DFT results

Compound, Symmetry, System, Theory, Remark, Result
4H-SiC(0001) slab with every top-layer silicon atom terminated by one hydrogen atom, -, "reaction Si-H* + aniline → Si-NHPh* + H2, 0.98 nm² cell", rev-vdW-DF2//r2SCAN+rVV10, not checked against measurements; on the hexagonally stacked one of this polytype's two terraces, "reaction energy to the adsorbed products, relative to the separated reactants -0.33 eV; net reaction energy with reactants and products at infinite separation -0.27 eV; by-product desorption energy 0.06 eV"
rhodium, Fm-3m, "titanium replacing rhodium at the 60-degree (1/2)⟨110⟩ dislocation, Burgers vector 1/2⟨110⟩, line along ⟨110⟩, glide plane (111), one defect per 8.0 Å of line", GGA-PBEsol, the same calculation in r2SCAN missed its lab check in other metals, "segregation energy to the dislocation, sign chosen so that positive means attraction 0.30 eV"